DFT results

Compound	Case	Method	Remark	Estimated outward kinetic energy of the ejected HfCl(OH)3 after a recoil of 13.71 eV [eV]
amorphous HfO2 with 6.7 OH per nm², then modified (OH replaced by Cl: 1.7 per nm²)	recoil ejection of HfCl from the surface, kick along the outward normal to the group HfCl as a whole with ligands that it shared with its neighbours, which has 6 Hf-O and 1 Cl-Hf bonds to the surface and whose Hf lies 3.57 Å below the highest atom, 1.19 nm² cell at 0 K	r2SCAN molecular dynamics	not checked against measurements; may be off, as the trajectory didn't conserve energy well; a learned potential made the glass	0.77